First-principles data

According to r²SCAN ΔSCF on r²SCAN+rVV10 geometries, a surface Ge atom (bonded to 3 Ge, and to O of the adsorbate; 0.4 Å below the adsorbate-free surface's top heavy atom) beside the adsorbed product of the step MeOH → OMe* + H* (MeOH dissociates at a bond to H) on bare Ge(100), with buckled dimers (p(2×2)) (coverage 0.78 per nm²) (remark: a 3p hole stands in for the 3d one; the product may have lower forms) has a binding energy Eb of the germanium 3d5/2 level with respect to the vacuum level of the surface without adsorbates (calibrated to one measured line) of 34.32 eV, a Ge 3d5/2 binding energy shift relative to the substrate peak of 0.52 eV, a Ge 3d5/2 initial-state shift vs. the substrate line of 0.25 eV and a final-state relaxation term in BE(Ge 3d5/2) − BE(substrate Ge 3d5/2) of 0.27 eV.